Calculations on F diffusion along the coincidence interface of Mo(110) with Si-terminated 3C-SiC(111) (matched at 6:5 surface cells, rotated by 19.5°, SiC strained by 2.3% and 0.2%) with r²SCAN (remark: this method missed its lab check; an idealized interface) yield an interstitial F migration energy along [-111] of 1.44 eV and an interstitial F migration energy along [1-12] of 1.78 eV.

With r²SCAN, we obtain for F diffusion along the (11-22)[1-100] symmetric tilt grain boundary in hcp Ru (remark: this method missed its lab check) an interstitial F migration energy along [1-100] of 1.40 eV and an interstitial F migration energy along [11-2-3] of 0.67 eV.